Calculated properties

β-(AlxGa1−x)2O3 (x = 0.25)–β-(AlxGa1−x)2O3 (x = 0.375) heterointerface, pseudomorphic on β-Al0.75Ga1.25O3(−201)
functional: a dielectric-dependent hybrid + SOC
conduction-band offset (β-Al0.75Ga1.25O3 minus β-Al0.5Ga1.5O3): 0.247 eV
theoretical band gap E_g of β-Al0.5Ga1.5O3: 5.610 eV
theoretical band gap E_g of β-Al0.75Ga1.25O3: 5.946 eV

single-layer WSi2N4 on a Cu(111) electrode
functional: r2SCAN+rVV10 with HSE06 band edges
remark: this method failed a lab check: a barrier's change between two contacts, against spectra
Schottky barrier height for electrons: 1.258 eV
Schottky barrier height for holes: 1.436 eV

tetragonal AlGaAs2(100) [zincblende (110)] covered by cubic AlAs(110)
functional: r2SCAN+rVV10
work of separation W_sep: 1.99 J m-2
minimum film–substrate interatomic distance: 2.45 Å
interface dipole potential step: 0.00 eV

Pm-3m LaMg(100) on F-43m InAs(100)
functional: r2SCAN+rVV10 with HSE06 band edges
remark: this method failed a lab check: a barrier's change between two metals on one substrate
Schottky barrier height for electrons: -0.57 eV
Schottky barrier height for holes: 0.86 eV

Pbcn Mo2C(010) on Pmc21 AlInN2(010) [wurtzite (10-10)]
functional: r2SCAN+rVV10
remark: this method failed a lab check: work of separation
ideal work of separation: 3.15 J m-2

Al0.875Ga0.125N/Al0.5Ga0.5N on AlN(0001)
functional: HSE06 + SOC
conduction-band offset (Al0.5Ga0.5N minus Al0.875Ga0.125N): -0.565 eV
theoretical band gap E_g of Al0.875Ga0.125N: 5.327 eV
theoretical band gap E_g of Al0.5Ga0.5N: 4.367 eV

P63mc InN(0001)A on P-3m1 CaZn2As2(0001)
functional: r2SCAN+rVV10 with HSE06 band edges
valence-band offset (InN minus CaZn2As2): -1.10 eV
conduction-band offset (InN minus CaZn2As2): -1.63 eV

tetragonal SnO(001) covered by cubic MgO(100)
functional: r2SCAN+rVV10
ideal work of separation: 0.29 J m-2
shortest distance across the interface: 3.53 Å
interface dipole barrier: -0.33 eV

a-Y0.6Al0.4O1.09N0.27/GaN gate stack
functional: DFT (r2SCAN)
remark: a learned potential made the glass
insulator density: 4.259 g/cm3
electronic dielectric constant of the gate insulator: 3.765

P-62m CaAgP(0001) on Pmn21 Cu2ZnSiS4(010)
functional: r2SCAN+rVV10
ideal work of separation: 0.64 J m-2
shortest distance across the interface: 2.22 Å
interface dipole barrier: -0.63 eV

CuZn(110)/β-gallia-type Ga2O3(010)
functional: r2SCAN+rVV10
interface spacing: 2.11 Å

rhombohedral Pd20Te7(01-12) covered by cubic PrMg(100)
functional: r2SCAN+rVV10
ideal work of separation: 3.11 J m-2
shortest distance across the interface: 2.68 Å
contact potential V_c: -2.21 eV

PdSb2/3C-SiC(110) Schottky contact
functional: DFT (r2SCAN)
interface energy E_int: 2.16 J m-2

tetragonal AlGaAs2(100) [zincblende (110)] covered by tetragonal Pt2Si(112)
functional: r2SCAN+rVV10
remark: this method failed a lab check: work of separation
ideal work of separation: 1.94 J m-2

Pd(001)/GaPO4(01−12)
functional: r2SCAN+rVV10 with HSE06 band edges
Schottky barrier height for electrons: 2.80 eV

hexagonal ThIr5(0001) on a rhombohedral ZnTiO3(0001) substrate
functional: r2SCAN+rVV10 with HSE06 band edges
remark: this method failed a lab check: a barrier's change between two metals on one substrate
Schottky barrier height for electrons: 0.97 eV
Schottky barrier height for holes: 3.80 eV